Computed values

pristine (010) facet of Pnma NiSi (smallest lattice constant b), surface Si atom (bonded to 4 Ni and Si, and to F of the adsorbate; 0.1 Å above the adsorbate-free surface's top heavy atom; one of 2 alike) beside reacted MoF6 (split into F4Mo (on Ni and Si) and 2 × F (on Si)), 0.89 nm⁻² coverage by r2SCAN ΔSCF on r2SCAN+rVV10 geometries (remark: its lab check passed, but had no case like this; the thin slab distorts; the surface is metastable, as it has a lower form; other products may be lower) -> core-level Si 2p3/2 binding energy (from the Fermi level, calibrated to one measured line) 100.11 eV, core-level Si 2p3/2 binding-energy shift (relative to the substrate's own line) 0.54 eV, initial-state part of the Si 2p3/2 shift (relative to the substrate's own line) 0.28 eV, final-state (screening) part of the Si 2p3/2 shift (relative to the substrate's own line) 0.26 eV